Ge3Sb6Se2STe9, sheet
functional: GGA-PBE
remark: doubtful: it includes the strain energy of another functional's geometry
mixing energy relative to isostructural GeSb₂SeTe₃ and GeSb₂STe₃ sheets: 1.752 meV per atom